Computed values

wurtzite AlN with Be on 18.8% of the cation sites and compensating vacancies on 6.25% of the N sites, zero stress, single Al$_{39}$Be$_{9}$N$_{45}$ SQS, monodomain state by DFT-r2SCAN (remark: the same calculation in r2SCAN+rVV10 missed its lab check) → piezoelectric charge coefficient (d33) 5.5 pm/V, piezoelectric charge coefficient (d31) -2.2 pm/V, piezoelectric charge coefficient (d15) -2.1 pm/V, d33,f piezo coefficient of a clamped thin film (c-axis direction) 4.12 pm/V
CaPtIn2 (space group Cmcm), r2SCAN structure, axes a < c < b by r2SCAN+SOC → Sharvin conductance per unit area through the (001) plane 0.496 ×10¹⁵ S/m², Sharvin conductance per unit area through the (100) plane 0.484 ×10¹⁵ S/m², Sharvin conductance per unit area through the (010) plane 0.338 ×10¹⁵ S/m², Sharvin conductance per unit area through the (110) plane 0.464 ×10¹⁵ S/m², Sharvin conductance per unit area through the (101) plane 0.483 ×10¹⁵ S/m², Sharvin conductance per unit area through the (011) plane 0.466 ×10¹⁵ S/m²
dissociative electron capture by gaseous CoOF to give CoO⁻ and atomic fluorine by PBE0-D3(BJ)//ωB97X-D3(BJ) (remark: not checked against measurements; a ground state's spin is unsure) → thermochemical threshold E$_{th}$(0 K) 3.45 eV
Mo3Si (space group Pm-3n), interstitial P by DFT-r2SCAN (remark: a host atom left its site as it relaxed) → defect relaxation volume (216-site supercell) 21.4 Å^3, minimum interatomic distance between the defect atom and Si 1.99 Å, Bader net charge of the phosphorus atom forming the defect -1.51 e
gas-phase dissociative ionization e⁻ + BHEt → BH + C2H5⁺ + 2 e⁻ by B2GP-PLYP-D3(BJ)//ωB97X-D3(BJ) (remark: not checked against measurements) → thermochemical threshold E$_{th}$(0 K) 11.58 eV
amorphous organosilicate dielectric (SiCOH) containing one -CH3 group per silicon atom (simulated as Si$_{22}$C$_{22}$O$_{33}$H$_{66}$), one Ar atom, in the limiting constriction of one cell, whose centre lies 2.17 Å from the nearest atom of the undistorted network, shortest contact 2.64 Å for Ar···H by PBE0-D3(BJ) on r2SCAN+rVV10 geometries (remark: not checked against measurements; the glass is a bond-switching model) → activation energy of permeability (peak of the lowest-barrier path across the glass, gas-phase reference) 0.31 eV, diffusion barrier (highest point on the lowest-barrier path through the glass, relative to the lowest-energy site) 0.48 eV
ThCr2Si2-type ScCo$_{2}$Si$_{2}$ by DFT-HSE06 (remark: not checked against measurements; this method has a lower state, which isn't used) → ρλ along the a axis at constant λ 19.8 ×10⁻¹⁶ Ω m², ρλ along the c axis at constant λ 9.95 ×10⁻¹⁶ Ω m², direction-averaged ρ₀λ product (constant mean free path approximation) 14.9 ×10⁻¹⁶ Ω m²
amorphous SiBCN with 8% H (modelled as Si28B24N54C8H10), reaction B-C + NH3 → B-NH2 + H-C of one molecule with one B-C bond, at one 1.62 Å bond picked as typical, with the attacked B bonded to 2 N and 1 C, and the leaving C to 3 B and 1 Si at angles of 104°, 113° and 133° to the bond by r2SCAN on r2SCAN+rVV10 geometries (remark: the same calculation in r2SCAN+rVV10 missed its lab check on reaction energies; the glass is a bond-switching model; this glass's gap and easiest reactions may be those of defects) → Δ$_{r}$E relative to the infinitely separated molecule and glass, negative if exoergic -0.34 eV
thiophene adsorbed on dried amorphous SiO2, with strained, exposed Si and 1.4 free OH per nm², molecular adsorption, coverage 0.69 nm⁻² by RPBE-D3//r2SCAN+rVV10 (remark: the same calculation in r2SCAN+rVV10 missed its lab check; one small patch, and a learned potential made the glass; the surface is metastable, as it has a lower form) → adsorption energy, negative when adsorption is favourable -0.61 eV
wurtzite AlN with Ca on 8.33% of the cation sites and Ge on 8.33% of the cation sites, stress-free, one quasi-random Al40Ca4Ge4N48 cell, single domain by DFT-r2SCAN (remark: the same calculation in r2SCAN+rVV10 missed its lab check) → piezoelectric charge coefficient (d33) 5.7 pm/V, piezoelectric charge coefficient (d31) -2.4 pm/V, piezoelectric charge coefficient (d15) -3.4 pm/V, d33,f piezo coefficient of a clamped thin film (c-axis direction) 4.18 pm/V
3C-SiC (F-43m) with As on 3.12% of the C sites (1.5×10²¹ cm⁻³), periodic array of neutral dopants, at the undoped r2SCAN lattice, no spin-orbit coupling by LAK on r2SCAN geometries (remark: not checked against measurements) → electron–dopant scattering potential (rms matrix element × cell volume) for states 1.44 Å⁻¹ apart and 0.00 eV from the band edge 110 eV Å³
Re(0001) with a terrace O coverage of 8.6 nm⁻², etch step *ReO2 + *O → ReO3(g) (the Re is an adatom, and takes O from the terrace), simulation cell with a 1.05 nm² cross-section parallel to the surface by transition-state theory on RPBE//r2SCAN+rVV10 (remark: not checked against measurements; a higher saddle may lie on the way; the products lie above the transition state) → decimal logarithm of the rate constant for surmounting the barrier (s⁻¹) at T = 25 °C -1.9, decimal logarithm of the rate constant for surmounting the barrier (s⁻¹) at T = 250 °C 4.6, decimal logarithm of the rate constant for surmounting the barrier (s⁻¹) at T = 600 °C 8.1
the reaction cyclo[CH2CH2CH2CH2CH2]* → cyclo[CH2CH2CH2CH2CH]* + H* on Ru/Si-terminated CsCl-type RuSi(110) by rev-vdW-DF2 (remark: not checked against measurements) → energy of reaction with all species adsorbed separately 0.59 eV
Al$_{2}$Y (space group Fd-3m), aluminum atoms randomly occupying yttrium lattice sites, c = 5.9/100 per lattice site, or 18% relative to Y sites only by r2SCAN on PBEsol geometries → approximate Y share of the projected DOS at the Fermi level 75 %, approximate Al share of the projected DOS at the Fermi level 25 %
diffusion of the Al vacancy along the Σ7 (321)[-111] symmetric tilt grain boundary in CsCl-type RuAl by DFT-r2SCAN (remark: not checked against measurements; not relaxed in its magnetic state) → excess migration barrier over bulk for the easiest direction 0.02 eV, migration barrier in the easiest direction minus the bulk's, plus the segregation energy -1.49 eV
Pt(111), with a quarter layer of O in fcc hollows (2×2), etch step HBr(g) → Br (on 1 Pt) + H (on 1 O) (HBr splitting its H-Br bond, starting over Pt and O), simulation cell with a 1.07 nm² cross-section parallel to the surface by rev-vdW-DF2//r2SCAN+rVV10 (remark: not checked against measurements; its electronic state is in doubt) → adsorption energy of the reactant in the initial state, negative when bound -0.46 eV, reaction energy relative to the separated reactants -1.15 eV
H-covered Si(001)-2×1, strained by +3.0% in its plane, reaction H* + H* → H2(g) (recombinative desorption; both atoms leave one Si atom) with both atoms from the first of two neighbouring top atoms that aren't dimerised (SiH-H and SiH-H), cell cross-section 2.51 nm² parallel to the surface by RPBE//r2SCAN+rVV10 (remark: not checked against measurements) → net reaction energy to the desorbed, separated products 1.44 eV, surface reaction energy excluding product desorption 1.78 eV
gas-phase fragmentation of the SnCl$_{2}$I⁻ anion to SnClI⁻ and atomic chlorine by ωB97M-V//ωB97X-D3(BJ) (remark: not checked against measurements) → E$_{diss}$ at 0 K 4.24 eV
LuRu2Si2 (space group I4/mmm), r2SCAN structure by LAK + Boltzmann transport with a constant mean free path (remark: not checked against measurements) → transverse orbital magnetoresistance Δρ/ρ at Bλ = 100 T nm (averaged over three axes) 0.39 %, transverse orbital magnetoresistance Δρ/ρ at Bλ = 1000 T nm (averaged over three axes) 16 %, orbital Δρ/ρ (B ∥ I, three-axis average, Bℓ = 100 T nm) 0.16 %, orbital Δρ/ρ (B ∥ I, three-axis average, Bℓ = 1000 T nm) 7.8 %
clean (0001) facet of Ru, reaction Ru(chd)(CO)3 → C9H7O3Ru* + H* (by C-H scission; Ru(chd)(CO)3 = tricarbonyl(1,3-cyclohexadiene)ruthenium) at a full inhibitor layer of 3-hexyne (bound by hexyne → C6H9* + ½ H2; 3.2 per nm²), less one molecule per cell,, 1.57 nm² periodic slab, gas held at 10 Pa by transition-state theory on r2SCAN+rVV10 (remark: not checked against measurements; a product has no bond to the surface, and might desorb; assumes that the H is carried off; with estimated vibrations) → log10 of the site-normalised net rate (s⁻¹) at 150 °C, parallel reactions not considered -11.3, log10 of the site-normalised net rate (s⁻¹) at 250 °C, parallel reactions not considered -9.9, log10 of the site-normalised net rate (s⁻¹) at 350 °C, parallel reactions not considered -8.9
one Al atom on free-standing monolayer 1H-MoS2 with three empty S columns about one ring by HSE06+rVV10 on r2SCAN+rVV10 geometries (remark: not checked against measurements; leaving the opening costs more) → out-of-plane migration barrier through the layer from the landing site 1.01 eV
cubic (B1) AlN with 6.25% Zn on the cation sublattice and 2.08% compensating vacancies on the N sublattice, fully relaxed Al$_{45}$Zn$_{3}$N$_{47}$ supercell, one special quasi-random structure by r2SCAN+rVV10 (remark: not checked against measurements) → a-axis lattice parameter 4.054 Å
tungsten (space group Im-3m), Os solute substituting for W at the screw dislocation with Burgers vector 1/2⟨111⟩, b = 1/2⟨111⟩, line direction ⟨111⟩, defect spacing of 8.2 Å along the line by r2SCAN on PBEsol geometries (remark: this method missed its lab check) → segregation energy to the dislocation, sign chosen so that positive means attraction 0.63 eV
ZrO$_{2}$ (polar orthorhombic, No. 29) doped with Lu and Nb on 3.12% and 3.12% of the cation sites respectively, fully relaxed Zr$_{30}$LuNbO$_{64}$ supercell, one special quasi-random structure by r2SCAN+rVV10 → mean Born effective charge on Lu atoms 3.96 e, mean Born effective charge on Zr atoms 5.38 e, mean Born effective charge on Nb atoms 6.27 e, mean Born effective charge on O atoms -2.68 e
bond scission in a free RuBr$_{2}$(CO)$_{3}$ molecule to form RuBr$_{2}$(CO)$_{2}$ and CO by r2SCAN-D4//ωB97X-D3(BJ) (remark: not checked against measurements) → bond dissociation energy at 0 K 1.44 eV
gas-phase dissociation InBr3(PMe3)⁻ → InBr2(PMe3)⁻ + Br by ωB97M-V//ωB97X-D3(BJ) (remark: not checked against measurements) → E$_{diss}$ at 0 K 2.31 eV
Si0.5Ge0.5(100)-(2×1), with one Cl on each dimer atom, reaction Cl* + Si2H6 → SiH3* + SiH3Cl, 1.22 nm² cell, gas at 10 Pa by transition-state theory on HSE06-D3(BJ)//r2SCAN+rVV10 (remark: r2SCAN+rVV10 missed its lab check on sticking probabilities; a lower, reacted state exists; one random arrangement of the alloy; with estimated vibrations) → log10 of the site-normalised net rate (s⁻¹) at 150 °C, parallel reactions not considered -18.0, log10 of the site-normalised net rate (s⁻¹) at 250 °C, parallel reactions not considered -14.5, log10 of the site-normalised net rate (s⁻¹) at 350 °C, parallel reactions not considered -12.0, log10 of the site-normalised net rate (s⁻¹) at 450 °C, parallel reactions not considered -10.3
SiH$_{2}$CH$_{3}$(ads) → SiHCH$_{3}$(ads) + H(ads) on CoSi$_{2}$(110) with mixed Co/Si termination by RPBE//rev-vdW-DF2 → activation energy (E$_{a}$) relative to the adsorbed reactant state 0.18 eV
intermediate of the gas-phase ligand exchange Ru(C2H5)Cp(CO)2 + AlH3 → RuH(C2H5)(CO)2 + AlH2Cp, in the singlet state, with the new bonds and those yet to be cleaved by ωB97X-D3(BJ) → Al–C distance (bond formed in the reaction) 2.02 Å, MBO(Al–C) for the bond formed during the reaction 1.07
ZrO$_{2}$ (polar orthorhombic, No. 29) doped with Sr and Mo on 6.25% and 6.25% of the cation sites respectively, fully relaxed Zr$_{28}$Sr$_{2}$Mo$_{2}$O$_{64}$ supercell, one special quasi-random structure by DFT-PBEsol (remark: not checked against measurements) → a-axis lattice parameter 5.275 Å, b lattice parameter 5.081 Å, c lattice parameter 5.104 Å
amorphous mixed oxide of indium, gallium and zinc in the atomic proportions 2:2:1, 28 In atoms, non-defective cell, melt-quench realization 5 by DFT-r2SCAN (remark: such values missed their lab check, which had only other elements; a learned potential made the glass) → site-averaged absolute value of C_Q for ¹¹⁵In (all In sites) 191 MHz, mean absolute ¹¹⁵In C_Q of the 16 InO5 sites 210 MHz, mean absolute ¹¹⁵In C_Q of the 12 InO6 sites 164 MHz
an isolated pair of neutral Sc and Pd atoms, lowest electronic state found, classical scattering by the repulsive part of the potential, by centre-of-mass energy by scalar-relativistic PBE0 (remark: not checked against measurements) → momentum-transfer cross section at 100 eV 3.80 Å², momentum-transfer cross section at 300 eV 2.41 Å², momentum-transfer cross section at 1000 eV 1.35 Å², momentum-transfer cross section at 3000 eV 0.688 Å²